DFT results

Calculations on tetragonal AuPd2Y3 in P4/mmm, no. 123 with r2SCAN meta-GGA yield an Y 4d orbital occupancy per atom of 2.0, an occupied Y 4d band centre relative to E_F of -2.44 eV, a Pd 4d orbital occupancy per atom of 9.3, an occupied Pd 4d band centre relative to E_F of -3.38 eV, an Au 5d orbital occupancy per atom of 9.6 and an occupied Au 5d band centre relative to E_F of -5.22 eV. Calculations on monoclinic PdY2CaO6 in P21/c, no. 14 with r2SCAN meta-GGA yield an Y 4d orbital occupancy per atom of 1.2, an Y 4d-band center vs. VBM (occupied states) of -2.78 eV, a Pd 4d orbital occupancy per atom of 7.8, a Pd 4d-band center vs. VBM (occupied states) of -3.59 eV, an O 2p orbital occupancy per atom of 5.0 and an O 2p-band center vs. VBM (occupied states) of -2.31 eV. With r2SCAN meta-GGA, we obtain for tetragonal AlMg3Ba2Ge4 in P-4m2, no. 115 a Ge 4p orbital occupancy per atom of 3.8 and an occupied Ge 4p band centre relative to E_F of -2.39 eV. With r2SCAN+rVV10, we obtain for monoclinic Y2LaK3Te6 in C2/m, no. 12 a Te 5s orbital occupancy per atom of 1.7, a Te 5s-band center vs. VBM (occupied states) of -9.94 eV, a Te 5p orbital occupancy per atom of 4.8 and a Te 5p-band center vs. VBM (occupied states) of -1.52 eV. With r2SCAN meta-GGA, we obtain for orthorhombic Ga2NiY5 in Pbam, no. 55 an Y 4d orbital occupancy per atom of 2.0, an occupied Y 4d band centre relative to E_F of -1.51 eV, a Ni 3d orbital occupancy per atom of 8.9, an occupied Ni 3d band centre relative to E_F of -2.16 eV, a Ga 4s orbital occupancy per atom of 1.2 and an occupied Ga 4s band centre relative to E_F of -6.08 eV. Calculations on CaIn2Ge in P4/mmm with r2SCAN meta-GGA yield an In 5s orbital occupancy per atom of 1.3, an occupied In 5s band centre relative to E_F of -5.16 eV, an In 5p orbital occupancy per atom of 2.1, an occupied In 5p band centre relative to E_F of -3.14 eV, a Ge 4s orbital occupancy per atom of 1.7 and an occupied Ge 4s band centre relative to E_F of -7.71 eV. With r2SCAN meta-GGA, we obtain for hexagonal SnZr4N3 in P63/mmc, no. 194 a N 2p orbital occupancy per atom of 4.1 and an occupied N 2p band centre relative to E_F of -5.47 eV. Calculations on tetragonal Ir4MnLa2Ge3 in P-4m2, no. 115 with r2SCAN meta-GGA yield a La 5d orbital occupancy per atom of 2.1, an occupied La 5d band centre relative to E_F of -2.93 eV, a La 4f orbital occupancy per atom of 0.2, an occupied La 4f band centre relative to E_F of -2.11 eV, a Mn 3d orbital occupancy per atom of 5.5 and an occupied Mn 3d band centre relative to E_F of -3.00 eV. Calculations on tetragonal AgRu3Sc4 in P4/mmm, no. 123 with r2SCAN meta-GGA yield a Sc 3d orbital occupancy per atom of 1.8, an occupied Sc 3d band centre relative to E_F of -1.84 eV, a Ru 4d orbital occupancy per atom of 7.6, an occupied Ru 4d band centre relative to E_F of -1.76 eV, an Ag 4d orbital occupancy per atom of 9.7 and an occupied Ag 4d band centre relative to E_F of -5.58 eV. With r2SCAN meta-GGA, we obtain for trigonal Zn2Au2AgBa in P-3m1, no. 164 a Zn 3d orbital occupancy per atom of 10 and an occupied Zn 3d band centre relative to E_F of -7.62 eV. With r2SCAN meta-GGA, we obtain for tetragonal IrRh4Y5 in P4/mmm, no. 123 an Y 4d orbital occupancy per atom of 2.0, an occupied Y 4d band centre relative to E_F of -2.61 eV, a Rh 4d orbital occupancy per atom of 8.4, an occupied Rh 4d band centre relative to E_F of -2.45 eV, an Ir 5d orbital occupancy per atom of 8.1 and an occupied Ir 5d band centre relative to E_F of -2.64 eV. With r2SCAN+rVV10, we obtain for CaNi in P63/mmc a Ni 3d orbital occupancy per atom of 9.0 and an occupied Ni 3d band centre relative to E_F of -1.90 eV. Calculations on cubic HfB4H16 in P-43m, no. 215 with r2SCAN+rVV10 yield a Hf 5d orbital occupancy per atom of 2.6, a Hf 5d-band center vs. VBM (occupied states) of -2.75 eV, a B 2p orbital occupancy per atom of 2.6, a B 2p-band center vs. VBM (occupied states) of -1.43 eV, a H 1s orbital occupancy per atom of 0.9 and a H 1s-band center vs. VBM (occupied states) of -2.64 eV. Calculations on hexagonal Zn3Sr4F14 in P-62m, no. 189 with r2SCAN meta-GGA yield a Zn 3d orbital occupancy per atom of 10, a Zn 3d-band center vs. VBM (occupied states) of -2.89 eV, a F 2p orbital occupancy per atom of 5.8 and a F 2p-band center vs. VBM (occupied states) of -2.05 eV. With r2SCAN meta-GGA, we obtain for Lu2Co7 in R-3m a Lu 5d orbital occupancy per atom of 2.4, an occupied Lu 5d band centre relative to E_F of -2.81 eV, a Lu 4f orbital occupancy per atom of 14, an occupied Lu 4f band centre relative to E_F of -4.53 eV, a Co 3d orbital occupancy per atom of 7.7 and an occupied Co 3d band centre relative to E_F of -2.74 eV. With r2SCAN+rVV10, we obtain for monoclinic C5H7Cl2NO2 in P21/c, no. 14 a N 2p orbital occupancy per atom of 3.6, a N 2p-band center vs. VBM (occupied states) of -6.61 eV, a Cl 3p orbital occupancy per atom of 5.3 and a Cl 3p-band center vs. VBM (occupied states) of -1.71 eV. Calculations on tetragonal Rh6MoTi in P4/mmm, no. 123 with r2SCAN meta-GGA yield a Ti 3d orbital occupancy per atom of 2.7, an occupied Ti 3d band centre relative to E_F of -2.59 eV, a Mo 4d orbital occupancy per atom of 5.0, an occupied Mo 4d band centre relative to E_F of -3.39 eV, a Rh 4d orbital occupancy per atom of 8.2 and an occupied Rh 4d band centre relative to E_F of -3.13 eV. Calculations on trigonal CeAgTlCl6 in P-31c, no. 163 with r2SCAN+rVV10 yield a Ce 4f orbital occupancy per atom of 1.0, a Ce 4f-band center vs. VBM (occupied states) of -1.74 eV, a Cl 3p orbital occupancy per atom of 5.4 and a Cl 3p-band center vs. VBM (occupied states) of -2.53 eV. Calculations on triclinic C26H18Mn4N20O10 in P-1, no. 2 with r2SCAN+rVV10 yield a Mn 3d orbital occupancy per atom of 5.1, an occupied Mn 3d band centre relative to E_F of -2.37 eV, a C 2p orbital occupancy per atom of 2.4, an occupied C 2p band centre relative to E_F of -6.44 eV, an O 2p orbital occupancy per atom of 4.8 and an occupied O 2p band centre relative to E_F of -5.16 eV. Calculations on monoclinic PaScK2Se4 in P2/m, no. 10 with r2SCAN+rVV10 yield a K 3p orbital occupancy per atom of 6.0, an occupied K 3p band centre relative to E_F of -15.35 eV, a Sc 3d orbital occupancy per atom of 1.7, a Pa 6d orbital occupancy per atom of 2.6, a Pa 5f orbital occupancy per atom of 1.8 and an occupied Pa 5f band centre relative to E_F of -1.19 eV. Calculations on monoclinic IrTa2Si2 in C2/m, no. 12 with r2SCAN meta-GGA yield a Ta 5d orbital occupancy per atom of 4.1, an occupied Ta 5d band centre relative to E_F of -2.96 eV, an Ir 5d orbital occupancy per atom of 8.1, an occupied Ir 5d band centre relative to E_F of -4.13 eV, a Si 3p orbital occupancy per atom of 2.9 and an occupied Si 3p band centre relative to E_F of -4.92 eV. Calculations on cubic Ag6YO8Cl in Fm-3m, no. 225 with r2SCAN meta-GGA yield an Ag 4d orbital occupancy per atom of 9.3, an occupied Ag 4d band centre relative to E_F of -4.16 eV, an Y 4d orbital occupancy per atom of 1.1, an occupied Y 4d band centre relative to E_F of -4.32 eV, a Cl 3p orbital occupancy per atom of 5.7 and an occupied Cl 3p band centre relative to E_F of -1.77 eV. With r2SCAN meta-GGA, we obtain for triclinic YO2 in P-1, no. 2 an Y 4d orbital occupancy per atom of 1.2, an Y 4d-band center vs. VBM (occupied states) of -2.07 eV, an O 2p orbital occupancy per atom of 4.7 and an O 2p-band center vs. VBM (occupied states) of -2.07 eV. With r2SCAN meta-GGA, we obtain for tetragonal TaO5As in P4/n, no. 85 a Ta 5d orbital occupancy per atom of 2.3, a Ta 5d-band center vs. VBM (occupied states) of -3.49 eV, an As 4s orbital occupancy per atom of 0.5, an As 4s-band center vs. VBM (occupied states) of -8.96 eV, an As 4p orbital occupancy per atom of 1.1 and an As 4p-band center vs. VBM (occupied states) of -5.17 eV.